Simulation summary

crystal; system; theory; remark; sites stable in the 0 charge state, as a share of all sites [%]; sites stable in the +2 charge state, as a share of all sites [%]
low-density amorphous InGaZnO4 (5.24 g/cm³) with an O vacancy; 32 electron-trapping sites sampled, Fermi level at the CBM; HSE; "a learned potential made the glass; not checked against measurements"; 59; 41
missing oxygen atom in amorphous Al-Sn-Zn oxide with Al, Sn and Zn in the atomic ratio 1:2:4; 12 electron-trapping sites sampled, Fermi level at the CBM; HSE; "a learned potential made the glass; not checked against measurements"; 92; 8